Q: What does LDA give for a carbon-for-oxygen substitution (CO) (next to 2 Zr) in Ruddlesden-Popper Ba₂ZrO₄ (1/20 substitution) (remark: doubtful: differences from other cells or methods may come from unequal k-meshes, smearings or other settings)?
A: The maximum spin magnetic moment on a single atom is 0.970 μB.

Q: What does PBEsol give for the (100) surface of HfNbSn in I4/mmm (8.0 Å film)?
A: The work function φ is 4.39 eV.

Task: estimate the r2SCAN result for neutral lithium at an interstitial site (Liᵢ) in Ga₃Al₅N₇As in Cm (32-atom supercell).
Answer: largest displacement of a host atom 0.208 angstrom

Q: What does LDA give for neutral oxygen at an interstitial site (Oᵢ) in Pt₂Pd₉Ag in P4/mmm (relative to the pure elements, supercell of 24 atoms) (remark: doubtful: it includes the strain energy of another functional's geometry)?
A: The energy of formation is 0.11 eV.